Simulation summary

formula  case  method  remark  energy of mixing from WSeTe and MoSeTe as such sheets [meV/atom]
MoW2Se3Te3  nanosheet  DFT (PBEsol)  doubtful: the cell and its end members may not have kept one structure  -1.559